Calculated properties

- Cu3Au-type VPt3, 2p core orbital of vanadium, reference: vanadium, in space group 229: r2SCAN electron binding energy with the Fermi level taken as zero 511.95 eV, core-electron binding energy shift (ΔCEBE) -0.15 eV, initial-state contribution to the core-level shift 0.73 eV, final-state part of the XPS binding energy shift -0.88 eV
- Co2FeAl in P4/mmm, 2p core orbital of aluminum, reference: aluminium, in space group 225: r2SCAN electron binding energy with the Fermi level taken as zero 71.83 eV, core-electron binding energy shift (ΔCEBE) -0.87 eV, initial-state contribution to the core-level shift -1.31 eV, final-state part of the XPS binding energy shift 0.44 eV
- L12 Cu3Al in Pm-3m, 2p core orbital of aluminum, reference: aluminium, in space group 225: r2SCAN electron binding energy with the Fermi level taken as zero 72.51 eV, core-electron binding energy shift (ΔCEBE) -0.19 eV, initial-state contribution to the core-level shift -0.39 eV, final-state part of the XPS binding energy shift 0.20 eV
- MgAu5Al in P4/mmm, 2p core orbital of magnesium, reference: magnesium, in space group 194: r2SCAN electron binding energy with the Fermi level taken as zero 50.20 eV, core-electron binding energy shift (ΔCEBE) 0.70 eV, initial-state contribution to the core-level shift 0.15 eV, final-state part of the XPS binding energy shift 0.55 eV
- Zr2Zn in I4/mmm, 2p3/2 core orbital of zinc: HSE06 electron binding energy with the Fermi level taken as zero 1018.36 eV
- AlB2-type TiB2 in P6/mmm, 1s core orbital of boron, reference: ZrB2, in space group 191: r2SCAN electron binding energy with the Fermi level taken as zero 187.58 eV, core-electron binding energy shift (ΔCEBE) -0.32 eV, initial-state contribution to the core-level shift -0.38 eV, final-state part of the XPS binding energy shift 0.06 eV
- VPd2 in Immm, 2p core orbital of vanadium, reference: vanadium, in space group 229: r2SCAN electron binding energy with the Fermi level taken as zero 511.96 eV, core-electron binding energy shift (ΔCEBE) -0.14 eV, initial-state contribution to the core-level shift 0.60 eV, final-state part of the XPS binding energy shift -0.74 eV
- Y3WB7 in Cmcm, 1s core orbital of boron, reference: ZrB2, in space group 191: r2SCAN electron binding energy with the Fermi level taken as zero 187.25 eV, core-electron binding energy shift (ΔCEBE) -0.65 eV, initial-state contribution to the core-level shift -0.48 eV, final-state part of the XPS binding energy shift -0.17 eV
- D011 NiAl3, 2p3/2 core orbital of nickel: HSE06 electron binding energy with the Fermi level taken as zero 851.49 eV
- TaB in Cmcm, B 1s core level: HSE06 electron binding energy with the Fermi level taken as zero 188.22 eV
- TiAl3-type TaPd3, 3d core orbital of palladium, reference: palladium, in space group 225: r2SCAN electron binding energy with the Fermi level taken as zero 336.62 eV, core-electron binding energy shift (ΔCEBE) 1.54 eV, initial-state contribution to the core-level shift 0.97 eV, final-state part of the XPS binding energy shift 0.56 eV
- Ba2PtInO6 in R-3m, 4f core orbital of platinum, reference: platinum, in space group 225: r2SCAN electron binding energy with the Fermi level taken as zero 72.85 eV, core-electron binding energy shift (ΔCEBE) 1.78 eV, initial-state contribution to the core-level shift 1.64 eV, final-state part of the XPS binding energy shift 0.15 eV
- V3W5 in Im-3m, 2p core orbital of vanadium, reference: vanadium, in space group 229: r2SCAN electron binding energy with the Fermi level taken as zero 512.33 eV, core-electron binding energy shift (ΔCEBE) 0.23 eV, initial-state contribution to the core-level shift 0.08 eV, final-state part of the XPS binding energy shift 0.15 eV
- NiCu3 in Pm-3m, 2p core orbital of copper, reference: copper, in space group 225: r2SCAN electron binding energy with the Fermi level taken as zero 932.50 eV, core-electron binding energy shift (ΔCEBE) -0.20 eV, initial-state contribution to the core-level shift -0.15 eV, final-state part of the XPS binding energy shift -0.05 eV
- Zr3Te in I-4, 3d5/2 core orbital of tellurium: HSE06 electron binding energy with the Fermi level taken as zero 570.91 eV
- laitakarite (Bi4Se3), 3d core orbital of selenium, reference: 2H-NbSe2, in space group 194: r2SCAN electron binding energy with the Fermi level taken as zero 53.99 eV, core-electron binding energy shift (ΔCEBE) 0.89 eV, initial-state contribution to the core-level shift 0.93 eV, final-state part of the XPS binding energy shift -0.04 eV
- KHg2-type SrAl2, 2p core orbital of aluminum, reference: aluminium, in space group 225: r2SCAN electron binding energy with the Fermi level taken as zero 72.33 eV, core-electron binding energy shift (ΔCEBE) -0.37 eV, initial-state contribution to the core-level shift -0.40 eV, final-state part of the XPS binding energy shift 0.03 eV
- Ti8CN7 in Fm-3m, 2p core orbital of titanium, reference: titanium, in space group 194: r2SCAN electron binding energy with the Fermi level taken as zero 454.72 eV, core-electron binding energy shift (ΔCEBE) 0.92 eV, initial-state contribution to the core-level shift 0.98 eV, final-state part of the XPS binding energy shift -0.06 eV
- tetragonal Nb3Si, 3d core orbital of niobium, reference: niobium, in space group 229: r2SCAN electron binding energy with the Fermi level taken as zero 202.84 eV, core-electron binding energy shift (ΔCEBE) 0.54 eV, initial-state contribution to the core-level shift 0.51 eV, final-state part of the XPS binding energy shift 0.03 eV
- Ta5Ge3 in I4/mcm, 3d core orbital of germanium, reference: germanium, in space group 227: r2SCAN electron binding energy with the Fermi level taken as zero 28.99 eV, core-electron binding energy shift (ΔCEBE) -0.37 eV, initial-state contribution to the core-level shift -0.14 eV, final-state part of the XPS binding energy shift -0.23 eV
- In8SbAs7 in F-43m, 3d core orbital of antimony, reference: antimony, in space group 166: r2SCAN electron binding energy with the Fermi level taken as zero 527.08 eV, core-electron binding energy shift (ΔCEBE) -1.12 eV, initial-state contribution to the core-level shift -1.39 eV, final-state part of the XPS binding energy shift 0.28 eV
- NbSn2 in Fddd, 3d core orbital of tin, reference: white tin, in space group 141: r2SCAN electron binding energy with the Fermi level taken as zero 484.70 eV, core-electron binding energy shift (ΔCEBE) -0.20 eV, initial-state contribution to the core-level shift -0.29 eV, final-state part of the XPS binding energy shift 0.09 eV
- CaRuO3 in Pnma, 2p core orbital of calcium, reference: calcium, in space group 225: r2SCAN electron binding energy with the Fermi level taken as zero 345.11 eV, core-electron binding energy shift (ΔCEBE) -1.09 eV, initial-state contribution to the core-level shift -2.91 eV, final-state part of the XPS binding energy shift 1.81 eV
- WAl12 in Im-3, 2p3/2 core orbital of aluminum: HSE06 electron binding energy with the Fermi level taken as zero 72.40 eV
- Zr5Ge3 in P63/mcm, 3d5/2 core orbital of germanium: HSE06 electron binding energy with the Fermi level taken as zero 28.25 eV
- SrIrIn2 in Cmcm, 3d5/2 core orbital of strontium: HSE06 electron binding energy with the Fermi level taken as zero 131.87 eV
- FeNiP in P-62m, 2p core orbital of iron, reference: LaFePO, in space group 129: r2SCAN electron binding energy with the Fermi level taken as zero 707.14 eV, core-electron binding energy shift (ΔCEBE) 0.34 eV, initial-state contribution to the core-level shift 0.72 eV, final-state part of the XPS binding energy shift -0.38 eV
- Fe2Si in P-3m1, Fe 2p core level, reference: LaFePO, in space group 129: r2SCAN electron binding energy with the Fermi level taken as zero 707.29 eV, core-electron binding energy shift (ΔCEBE) 0.49 eV, initial-state contribution to the core-level shift 0.22 eV, final-state part of the XPS binding energy shift 0.27 eV
- PdAsS in P213, 3d5/2 core orbital of arsenic: HSE06 electron binding energy with the Fermi level taken as zero 41.15 eV
- CrB-type YGe, 3d5/2 core orbital of germanium: HSE06 electron binding energy with the Fermi level taken as zero 28.45 eV
- beta-PbO2, 4f core orbital of lead, reference: lead, in space group 225: r2SCAN electron binding energy with the Fermi level taken as zero 135.14 eV, core-electron binding energy shift (ΔCEBE) -1.76 eV, initial-state contribution to the core-level shift -2.49 eV, final-state part of the XPS binding energy shift 0.74 eV
- Pd2In in Pnma, 3d core orbital of indium, reference: indium, in space group 139: r2SCAN electron binding energy with the Fermi level taken as zero 443.63 eV, core-electron binding energy shift (ΔCEBE) -0.27 eV, initial-state contribution to the core-level shift -0.40 eV, final-state part of the XPS binding energy shift 0.13 eV